* lutetium stannate (space group Fd-3m), lutetium on the tin site, defect formation energy minimized over growth conditions: r2SCAN with HSE06 band edges (remark: further charges may be stable) formation energy with Fermi level at valence band top (charge +1) 2.31 eV, formation energy with Fermi level at valence band top (charge -1) 3.37 eV
* strontium silicide (Sr<sub>5</sub>Si<sub>3</sub>) (space group I4/mcm), (112) surface, Sr termination above 2 Sr: r²SCAN work function 2.3 eV
* diamond-cubic Ge (space group Fd-3m), P on Ge's site next to S on Ge's site: HSE06 net spin moment (charge +1) 0 μB
* MnP-type ZrTe (space group Pnma): r²SCAN calculated band gap 0.0 eV
* chalcopyrite zinc tin diphosphide, self-localized hole: r²SCAN (remark: no self-trapped carrier was found) trapping energy 0.00 eV
* strontium gold tin selenide (SrAu<sub>2</sub>SnSe<sub>4</sub>) (space group I222), aluminum on the tin site, defect formation energy minimized over growth conditions: r2SCAN+rVV10 with HSE06 band edges formation energy with Fermi level in mid gap -0.22 eV
* niobium iron boride (Nb<sub>2</sub>FeB<sub>2</sub>) (space group P4/mbm), (100) surface, a half-occupied layer of Fe termination above B: r²SCAN outer atoms move out from slab middle (Fe) -0.12 Å
* Ag<sub>2</sub>F<sub>6</sub>Se (space group P4<sub>2</sub>/mnm), silver-site vacancy: r2SCAN with HSE06 band edges (remark: further charges may be stable; By its imaginary polar vibration the perfect crystal would distort at 0 K, and these numbers are for the undistorted form; Its formation energy is below zero at every Fermi level, so either the crystal takes up this defect in bulk, or a competing phase that would limit it isn't listed) transition level above valence band (0/-1) 2.13 eV, transition level below conduction band (0/-1) 2.04 eV
* ordered ZnSe<sub>0.25</sub>S<sub>0.75</sub> (space group P-43m), (100) surface, a half-occupied layer of Zn termination above SeS, from the bulk band edges: HSE06 ionization potential 6.1 eV
* Ca3InN3 (space group Cmcm), (111) surface, ending in Ca over CaN, from the bulk band edges: r²SCAN electron affinity 2.4 eV
* AgCuGeSe<sub>3</sub> (space group Cc), (110) surface, Se termination above Cu: r²SCAN work function 5.2 eV
* rubidium barium manganese oxide (RbBaMnO<sub>4</sub>) (space group Pnma), (210) surface, O termination above O: r2SCAN+U filled surface states above valence top 0.31 eV, tensile surface stress averaged over directions 0.2 N/m
* epsilon-diiron nitride, Al at infinite dilution: r²SCAN (remark: it replaces Fe; with a chemical potential of -0.04 eV for the replaced atom) heat of solution from its element -0.65 eV
* wurtzite-stannite copper zinc tin sulfide, fluorine on the sulfur site, under growth conditions most conducive to the defect, on the 2a site at (0, 0.32, 0.87): r2SCAN with HSE06 band edges (remark: further charges may be stable) formation energy with Fermi level in mid gap 1.23 eV
* disodium disilicate (space group P2<sub>1</sub>/c), (110) surface, O termination above Na<sub>2</sub>O<sub>3</sub>: r²SCAN surface energy 1.2 J/m²
* trihafnium tetranitride (space group C2/m), (100) surface, a half-occupied layer of Hf termination above N, from the bulk band edges: r²SCAN ionization potential 2.4 eV